First-principles data

| compound | space group | system | theory | result |
|---|---|---|---|---|
| ScAu5 | P-62m | - | r²SCAN | formation enthalpy -0.4 eV atom⁻¹ |
| Eu2GeS4 | P2_1/m, #11 | 151Eu nuclear gamma resonance (NGR) spectrum | r²SCAN | mean isomer shift δ with respect to EuF3 -13.2 mm/s |
| Cr4O3F9 | P1, #1 | - | r²SCAN+U | distance between the nearest chromium and oxygen atoms 1.64 Å; distance between the nearest chromium and fluorine atoms 1.87 Å |
| LaAu4Zn2Al | R-3m, #166 | - | r²SCAN | plasma frequency 5.37 eV; root-mean-square Fermi velocity 8.14 ×10⁵ m/s; ρ_0 × λ 14.8 ×10⁻¹⁶ Ω m²; smallest intraband plasma frequency 3.64 eV; maximum Drude plasma frequency 6.05 eV; resistivity scaling figure of merit ρλ for the best axis 12.1 ×10⁻¹⁶ Ω m² |
| W2Ga2Al7 | C2/m, #12 | - | r²SCAN | shear modulus 55.4 GPa; Young modulus 144 GPa; Poisson's ratio ν 0.30; D_calc 6.56 g/cm^3; incompressibility K 120 GPa; elastic anisotropy index Aᵁ 0.98 |
| RhMoO4 | I4_1md, #109 | - | r²SCAN+U | calculated VBM–CBM gap 0.4 eV |
| La4InSnN | Cmcm, #63 | - | r²SCAN | R at λ = 450 nm 40 %; R at λ = 550 nm 42 %; R at λ = 633 nm 44 %; R at λ = 650 nm 44 % |
| ScMg3 | Pm-3m, #221 | - | r²SCAN | CIE L* 76; color coordinate a* 4; CIELAB b* (+ yellow, − blue) -5; CIE 1976 a,b chroma 7 |